Calculated properties

With HSE06-D3(BJ)//r2SCAN+rVV10 with a ωB97M-V cluster correction, we obtain for the reaction O-H* + BCl3 + pyridine → O-BCl2* + pyridine·HCl (first ligand exchange) on α-cristobalite SiO₂(101) slab with 4.9 single Si–OH groups per square nanometer of surface (simulation box cross-sectional area: 1.63 nm2) (remark: r2SCAN+rVV10 missed its lab check on barriers; a higher saddle may lie on the way; the saddle covers only a later part of the step; the saddle covers only part of the step) a reverse barrier (from the adsorbed products) of 0.04 eV.